Calculations on GeTeSe (space group #1) (T/K = 600) with r2SCAN+rVV10 yield a median group velocity of heat-carrying phonons along the direction of highest thermal conductivity of 1.4 km/s and a median lifetime of the phonons responsible for heat conduction along the easiest heat-flow direction of 3.0 ps.